crystal & symmetry & system & method & remark & result \\
\hline
the gas-phase dissociative ionization e⁻ + Si(iBu)Cl3 → SiCl3 + iBu⁺ (rearranged) + 2 e⁻ & - & - & r2SCAN-D4//ωB97X-D3(BJ) & not checked against measurements & thermochemical threshold at 0 K 10.00 eV \\
hydroxylated α-Al$_2$O$_3$(0001) (15.3 nm⁻² bridging OH) with 0.7 nm⁻² of the OH exchanged for Br & - & reaction OH(surface) + 1/2 Br2(g) → Br(surface) + 1/2 O2(g) + 1/2 H2(g), surface area of 1.37 nm² per cell & rev-vdW-DF2//r2SCAN+rVV10 & not checked against measurements & ΔE$_r$ averaged over coverage from 0 to this value 2.28 eV \\
Pt & Fm$\bar{3}$m & free-standing [100] nanowire (d = 0.86 nm), 15-atom repeat unit & DFT-PBEsol & not checked against measurements & energy per atom relative to the bulk crystal at 0 K 1.086 eV/atom; excess energy per unit nominal surface area at 0 K 2.48 J/m² \\
rutile SnO2 & P42/mnm & Al on Sn's site, in its lowest form at each charge & DD-r2SCAN & the supercell may bias an open shell's anisotropy; not checked against measurements & dE_f/dε for biaxial strain in the (001) plane, tension positive, q = 0 78 meV/%; strain derivative of the defect formation energy under uniaxial tension along [100], charge state 0 16 meV/% \\
CH$_3$CHCH_ads → CH$_2$CHCH_ads + H_ads on aluminum-terminated RuAl(100) & - & - & harmonic transition-state theory on optB88-vdW//rev-vdW-DF2 & the same calculation in rev-vdW-DF2 missed its lab check on barriers & log10 of the forward rate constant in s⁻¹ at 200 °C -2.6; log10 of the forward rate constant in s⁻¹ at 300 °C -0.2; log10 of the forward rate constant in s⁻¹ at 400 °C 1.6; lg(k$_{rev}$/s⁻¹) at 300 °C, site-normalised, unit coverages 1.0 \\
cadmium-doped ZnO, rocksalt phase, doping level 41.7% of cation sites & - & unstressed, disorder represented by a single Zn$_{28}$Cd$_{20}$O$_{48}$ quasirandom cell & DFT (LDA) & the same calculation in r2SCAN+rVV10 missed its lab check & relative energy (wurtzite phase = 0) 122.1 meV per formula unit \\
gas-phase dissociation GaF3(OMe2) → GaF3 + Me2O & - & - & PBE0-D3(BJ)//ωB97X-D3(BJ) & not checked against measurements & bond cleavage energy at 0 K 1.23 eV \\
(0001) face of AlN with three quarters of its outermost aluminum atoms bound to NH$_2$ and the remainder to NH$_3$ & - & surface Al atom (bonded to 3 N, and to Cl of the adsorbate; 2.0 Å below the adsorbate-free surface's top heavy atom) beside reacted SiCl4 (split into Cl3H2NSi (with NH2 from the slab, with no bond to the surface) and Cl (on Al)), 1.00 nm⁻² coverage & r2SCAN ΔSCF on r2SCAN+rVV10 geometries & its lab check passed, but had no case like this; the slab has an unscreened polarization field; the slab's own field lowers the top's lines by roughly 0.55 eV against the substrate's; its calibration, in a metal, may not carry over; other products may be lower & Al 2p3/2 core-electron binding energy (CEBE) from the adsorbate-free substrate's vacuum level on a scale anchored to one measured line 77.55 eV \\
scission of surface-bound COH into surface-bound OH and a carbon adatom on the Al termination of Al$_3$Ta(110) & - & - & harmonic transition-state theory on RPBE//rev-vdW-DF2 & - & log10 of the forward rate constant in s⁻¹ at 200 °C 7.2; log10 of the forward rate constant in s⁻¹ at 300 °C 8.1; log10 of the forward rate constant in s⁻¹ at 400 °C 8.8 \\
Ru$_6$ScP$_4$ & P$\bar{6}$m2 & crystal structure from r2SCAN & PBEsol + Boltzmann transport with a constant mean free path & not checked against measurements & transverse ordinary magnetoresistance Δρ/ρ$_0$ (three-axis mean, B × mean free path = 100 T·nm) 1.4 %; transverse ordinary magnetoresistance Δρ/ρ$_0$ (three-axis mean, B × mean free path = 1000 T·nm) 49 %; longitudinal orbital MR ratio [ρ(B) − ρ(0)]/ρ(0) at Bℓ = 100 T nm, three-axis mean 0.77 %; longitudinal orbital MR ratio [ρ(B) − ρ(0)]/ρ(0) at Bℓ = 1000 T nm, three-axis mean 25 % \\
Ag & Fm-3m & interstitial Cl & PBEsol + defect scattering theory & - & dρ_0/dc (c → 0) 7.27 μΩ cm per at.% \\
the reaction CHCCHCH(C)O* → CHCCH* + CCHO* on Mo(111) & - & - & harmonic transition-state theory on optB88-vdW//rev-vdW-DF2 & the same calculation in rev-vdW-DF2 missed its lab check on barriers & log10 of the forward rate constant in s⁻¹ at 200 °C 7.0; log10 of the forward rate constant in s⁻¹ at 300 °C 8.1; log10 of the forward rate constant in s⁻¹ at 400 °C 8.9; lg(k$_{rev}$/s⁻¹) at 300 °C, site-normalised, unit coverages 0.8 \\
gas-phase dissociative electron attachment e⁻ + InH(NMe2)2 → In(NMe2)2⁻ + H & - & - & r2SCAN-D4//ωB97X-D3(BJ) & not checked against measurements & thermochemical threshold at 0 K 0.82 eV \\
gaseous InMe2(CH2SiMe3) & - & name: dimethyl(trimethylsilylmethyl)indium & PBE0-D3(BJ)//ωB97X-D3(BJ) & not checked against measurements & ionisation energy (vertical) 8.29 eV; adiabatic ionisation potential (AIP) 7.52 eV; EA_ad 0.43 eV; anion vertical detachment energy 1.12 eV \\
amorphous In-Ga-Zn oxide (In:Ga:Zn = 1:1:2) & - & In atom (bonded to 4 O and 1 H; to 5 O without the defect; 2.21 Å from the defect) at an O vacancy holding one H (charge +1; as H on metal; the missing O was bonded to 1 In, 1 Ga and 2 Zn; nearest metals Zn at 2.0 Å, Zn at 2.0 Å, In at 2.2 Å, Ga at 2.5 Å and Zn at 3.4 Å) & HSE06 on r2SCAN geometries & such values missed their lab check, which had only other elements; a learned potential made the glass & ¹¹⁵In NMR quadrupolar coupling parameter C_Q 240 MHz \\
free-standing HfO$_2$ slab (parent phase: monoclinic P21/c, orientation: (001), cation layers: 6) & - & with 2 adsorbed HF per face in a 26 Å² surface unit cell & r2SCAN+rVV10 & not checked against measurements; sensitive to the arrangement of H & ⟨q$_{Bader}$⟩ of cations in cation layer 1 (numbered from the higher-E$_{vac}$ side) 2.70 e; ⟨q$_{Bader}$⟩ of cations in cation layer 2 (numbered from the higher-E$_{vac}$ side) 2.65 e; ⟨q$_{Bader}$⟩ of cations in cation layer 3 (numbered from the higher-E$_{vac}$ side) 2.65 e; ⟨q$_{Bader}$⟩ of cations in cation layer 4 (numbered from the higher-E$_{vac}$ side) 2.65 e; ⟨q$_{Bader}$⟩ of cations in cation layer 5 (numbered from the higher-E$_{vac}$ side) 2.65 e; ⟨q$_{Bader}$⟩ of cations in cation layer 6 (numbered from the higher-E$_{vac}$ side) 2.71 e \\
intermediate in the aqueous cleavage of the Si-N bond of Si(NH2)3-NH2 (a cluster model of silicon nitride) by H2F3⁻ & - & 3 further explicit waters, etchant at 1 mol/L, associative path; at this point: adduct & B3LYP-D4/C-PCM & - & length of the Si–N bond to the leaving group 2.007 Å; internuclear separation R(Si–F) of the new bond 1.723 Å; bond angle between the newly attached and departing groups 179 ° \\
TiSi2 & Cmcm & free-standing 0.55 nm diameter [100] nanowire, 6 atoms per repeat, as Ti2Si4 & DFT-r2SCAN & this method missed its lab check on elements' work functions; magnetic here, unlike the bulk, perhaps spuriously & workfunction ϕ 3.77 eV \\
amorphous Si3N4 with 4.3 NH2 and 4.3 NH per nm² & - & RuO4 adsorbed on a full inhibitor layer of octylphosphonic acid (bound by OctPO3H2 + NH2* → PC8H18O3* + NH3; 4.3 per nm²), less one molecule per cell,, 1.16 nm² cell & transition-state theory on optB88-vdW//r2SCAN+rVV10 & not checked against measurements; one patch of a glass that a learned potential made; the reference layer relaxed to a lower form; the slab has a lower form; with estimated vibrations & Arrhenius desorption activation energy of the intact molecule at 250 °C 0.35 eV; log10 k$_{des}$ (k$_{des}$ in s⁻¹) for desorption of the intact molecule at 150 °C 11.2; log10 k$_{des}$ (k$_{des}$ in s⁻¹) for desorption of the intact molecule at 250 °C 12.0; log10 k$_{des}$ (k$_{des}$ in s⁻¹) for desorption of the intact molecule at 350 °C 12.6 \\
CaF$_2$ & Fm$\bar{3}$m & cleavage fracture on (211) planes, CaF2 prototype, layer spacing at the cut 1.11 Å, each side ending in a mixed Ca/F plane & DFT-r2SCAN & - & energy per unit area to pull the two half-crystals rigidly apart by 1.4 Å 1.652 J/m²; energy per unit area to pull the two half-crystals rigidly apart by 1.9 Å 2.065 J/m²; energy per unit area to pull the two half-crystals rigidly apart by 2.6 Å 2.410 J/m²; energy per unit area to pull the two half-crystals rigidly apart by 3.6 Å 2.640 J/m²; unrelaxed cleavage energy at full separation 2.822 J/m² \\
a-InGaZnO (In:Ga:Zn = 3:1:2) & - & O atom (bonded to 2 In and 2 Zn; 3.90 Å from the defect) at an O vacancy (charge +2; the missing O was bonded to 1 In and 3 Zn; nearest metals Zn at 2.2 Å, In at 2.3 Å, Zn at 2.5 Å, Zn at 2.5 Å and Zn at 3.4 Å) & DFT-r2SCAN & such values missed their lab check; a learned potential made the glass & ¹⁷O C_Q 2.94 MHz; quadrupolar asymmetry parameter η$_Q$ 0.86 \\
the aqueous cleavage of the Si-O bond of Si(OH)3-OGe(OH)3 (a cluster model of SiGe's oxide) by water (helped by H3PO4) & - & 3 further explicit waters, etchant at 1 mol/L, associative path & r2SCAN-D4/SMD//B3LYP-D4 & this method missed its lab check; in ωB97M-V/SMD it lies below a neighboring minimum, so is no barrier from that side & free energy of the Si–O bond-forming transition state TS1 relative to the isolated reactants at 25 °C 53.6 kJ/mol \\
gas-phase reaction SiH3(NEt2) + HF → SiH3F + HNEt2 & - & - & transition-state theory on ωB97M-V//PBE0-D3(BJ) & not checked against measurements; the barrier from the reactants' complex may be much higher & common logarithm of the pseudo-unimolecular rate constant in s⁻¹ at 200 °C with the co-reactant at 100 Pa 1.2; common logarithm of the pseudo-unimolecular rate constant in s⁻¹ at 300 °C with the co-reactant at 100 Pa 1.4; common logarithm of the pseudo-unimolecular rate constant in s⁻¹ at 400 °C with the co-reactant at 100 Pa 1.5 \\
monoclinic Hf$_{0.5}$Zr$_{0.5}$O$_2$ (P21/c) alloyed with Ca and W at 6.25% and 6.25% of the metal sites, respectively & - & unstressed, disorder represented by a single Hf$_{14}$Zr$_{14}$Ca$_2$W$_2$O$_{64}$ quasirandom cell & r2SCAN+rVV10 & not checked against measurements & B$_H$ 164 GPa; Hill shear modulus, G$_H$ 91 GPa \\
threefold-coordinated Ge atom bonded to two Ge and one O, close to the HfO$_2$/Ge(001) interface & - & 0.3 Å inside the Ge from interface 2, where its bottom (001) surface meets HfO$_2$ & DFT-HSE06 & one site in one model & net spin magnetic moment in charge state 0 1 μ_B; length of the shortest bond formed by the Ge atom, with O, charge state 0 1.903 Å; atomic charge of Ge in the intrinsic atomic orbital basis, charge state 0 0.54 e; peak single-atom spin from Hirshfeld population analysis, on Ge, in the 0 charge state 0.45 μ_B \\
gas-phase dissociative ionization e⁻ + BH(OiPr) → BH⁺ + OiPr + 2 e⁻ & - & - & PBE0-D3(BJ)//ωB97X-D3(BJ) & not checked against measurements & thermochemical threshold at 0 K 14.89 eV \\
cluster of 2 Au atoms on TiN(111) where the next N layer is replaced in full by NH & - & best structure from the search, no reaction with the substrate & r2SCAN+rVV10 & this method missed its lab check; an idealized termination & binding energy per atom relative to isolated adatoms (positive = bound) 0.32 eV; binding energy of one atom to the rest of the adsorbed cluster, relative to an isolated adatom (positive if bound) 0.63 eV; energy per atom relative to the bulk metal 1.79 eV; binding energy per atom relative to free atoms (positive = bound) 2.03 eV \\
layered hexagonal (held flat) Al0.67Sc0.33N with Ti on 2.08% of the cation sites and C on 2.08% of the anion sites & - & stress-free, one quasi-random Al31Sc16TiCN47 cell & r2SCAN+rVV10 & - & mean q$_B$(Al) 2.51 e; mean q$_B$(Sc) 1.87 e; mean q$_B$(Ti) 1.94 e; mean q$_B$(N) -2.29 e; mean q$_B$(C) -2.18 e \\
gas-phase reaction WCl2(OiPr)4 → WCl(OiPr)4 + Cl & - & - & a collision-limit estimate on r2SCAN-D4//PBE0-D3(BJ) & not checked against measurements & log10(k∞,max/s⁻¹) at 200 °C -21.9; log10(k∞,max/s⁻¹) at 300 °C -15.1; log10(k∞,max/s⁻¹) at 400 °C -10.3 \\
V_Ge center in the near-interface region of SiO$_2$-on-Si$_{0.75}$Ge$_{0.25}$(001) with Si$_{0.75}$Ge$_{0.25}$ strained in plane to Si & - & 2.1 Å into the Si0.75Ge0.25 from interface 1, at a site bonded to 1 Ge + 3 Si, Fermi level at the VBM of Si0.75Ge0.25, against Ge & HISS & one site in one model; a lower state of another sort isn't counted; not checked against measurements & formation energy for a defect charge of -1 3.31 eV \\
gas-phase reaction Hf(CH3O)3Cp + B(OH)(OSiH3)2 → Hf(OB(OSiH3)2)(CH3O)2Cp + CH3OH & - & second reactant: a molecular model of boron's hydroxyl; surface modeled: silica & r2SCAN-D4//ωB97X-D3(BJ) & not checked against measurements & enthalpy of reaction at 298 K -11.0 kJ/mol \\
bare Ru(0001) & - & isopropoxodimethylaluminium adsorbed on a full inhibitor layer of (dimethylamino)trimethylsilane (bound by SiMe3(NMe2) → SiC5H14N* + ½ H2; 1.9 per nm²), 1.57 nm² cell & r2SCAN+rVV10 & the inhibitors move aside, over an unknown barrier & shortest distance from the molecule's Al to an inhibitor's N 2.09 Å; elevation of the precursor's Al above the highest non-hydrogen atom of the undisturbed layer 0.9 Å; total Bader charge of the adsorbed molecule -0.03 e \\